Simulation summary

Task: estimate the PBE result for Ag3AuCl4 (space group I4/mmm).
Answer: formation enthalpy -0.28 eV atom⁻¹

Q: What does SCAN give for Hf4MoN5 (space group R-3m) (remark: doubtful: it includes the strain energy of another functional's geometry)?
A: The formation enthalpy is -1.61 eV atom⁻¹.

Task: estimate the PBEsol result for Ga3Al3NAs5 (space group Pm).
Answer: formation enthalpy -0.38 eV atom⁻¹

Q: What does PBE give for tetragonal DyCr4Al8 (space group I4/mmm, no. 139)?
A: The formation enthalpy is -0.21 eV atom⁻¹.

Task: estimate the r2SCAN result for orthorhombic Li2TiTeO6 (space group Pmm2, no. 25) (remark: doubtful: it includes the strain energy of another functional's geometry).
Answer: formation enthalpy -2.02 eV atom⁻¹

Task: estimate the SevenNet-0 (machine-learned potential) result for tetragonal Mg2ScPO2 (space group I4/mmm, no. 139).
Answer: formation enthalpy -2.10 eV atom⁻¹

Q: What does PBE give for hexagonal Pt2Cu3Al3 (space group P-6m2, no. 187)?
A: The formation enthalpy is -0.47 eV atom⁻¹.

Task: estimate the PBE result for orthorhombic HfZr2GeO8 (space group Pmm2, no. 25) (remark: doubtful: it includes the strain energy of another functional's geometry).
Answer: formation enthalpy -2.97 eV atom⁻¹

Task: estimate the revTPSS result for monoclinic YAlSi2O7 (space group C2/m, no. 12) (remark: doubtful: it includes the strain energy of another functional's geometry).
Answer: formation enthalpy -3.09 eV atom⁻¹

Q: What does PW91 give for Cs2Sn2Cl3Br3 (space group P-4m2)?
A: The formation enthalpy is -1.54 eV atom⁻¹.

Task: estimate the SCAN result for rhombohedral HfZrCN (space group R3m, no. 160) (remark: doubtful: it includes the strain energy of another functional's geometry).
Answer: formation enthalpy -1.59 eV atom⁻¹

Q: What does PET-OMat-S (machine-learned potential) give for triclinic In2Al2As3P (space group P1, no. 1)?
A: The formation enthalpy is -0.36 eV atom⁻¹.

Task: estimate the PET-OMat-S (machine-learned potential) result for monoclinic ordered Co2Ge0.25Si0.75 (space group Pm, no. 6).
Answer: formation enthalpy -0.38 eV atom⁻¹

Task: estimate the LDA result for orthorhombic TaV3O8 (space group Amm2, no. 38) (remark: doubtful: it includes the strain energy of another functional's geometry).
Answer: formation enthalpy -2.66 eV atom⁻¹

Task: estimate the PBE result for sulvanite-type Cu3TaS4.
Answer: formation enthalpy -0.63 eV atom⁻¹

Q: What does PET-OMAD-S (machine-learned potential) give for rhombohedral TaMo4 (space group R-3m, no. 166)?
A: The formation enthalpy is 0.34 eV atom⁻¹.

Q: What does r2SCAN+rVV10 give for Ge2Bi2SeTe4 (space group Cm)?
A: The formation enthalpy is -0.13 eV atom⁻¹.

Q: What does PBE give for Au3In2Sn (space group C2/m)?
A: The formation enthalpy is -0.09 eV atom⁻¹.

Task: estimate the SevenNet-l3i5 (machine-learned potential) result for monoclinic Nb3TiSe8 (space group C2/m, no. 12).
Answer: formation enthalpy -0.73 eV atom⁻¹

Task: estimate the LDA result for tetragonal Zn2SiO4 (space group I-42m, no. 121).
Answer: formation enthalpy -2.33 eV atom⁻¹
Experimentally, Zn2SiO4 (R-3) has a formation enthalpy of -1636.7 kJ/mol (298 K).

Q: What does LDA give for tetragonal HfZrTi2O8 (space group I-4m2, no. 119) (remark: doubtful: it includes the strain energy of another functional's geometry)?
A: The formation enthalpy is -3.54 eV atom⁻¹.

Task: estimate the MACE-MPA-0 (machine-learned potential) result for rhombohedral Mg2NbGeO6 (space group R3, no. 146).
Answer: formation enthalpy -2.44 eV atom⁻¹

Q: What does PBE give for hexagonal TaCu (space group P-6m2, no. 187)?
A: The formation enthalpy is 0.26 eV atom⁻¹.

Task: estimate the rSCAN result for hexagonal Rb2CO3 (space group P6_3/mcm, no. 193).
Answer: formation enthalpy -1.83 eV atom⁻¹
Experiment gives Rb2CO3 (P21/c) a formation enthalpy of -1136 kJ/mol (298 K).